Computed values

We ran r2SCAN+rVV10 on monoclinic ZnCaAs(010) surface (C2/m) (8.4 Å thick film) and found that its ionisation energy is 3.40 eV.